Al7GaAs4Sb4 (R3m), sulfur on the antimony site (site 2 of 4), 1/12 substitution | r²SCAN | substitution energy 0.06 eV